First-principles data

- an O vacancy with added H near the interface of amorphous Al2O3 on ZnO(11-20), 0.5 Å into the ZnO from interface 1: HSE06 hybrid DFT (remark: one site in one model; the passivant doesn't stay bonded at the defect; its depth differs with its charge; this method missed its lab check) Fermi level position above the ZnO VBM where the stable charge state changes between +3 and +1 1.98 eV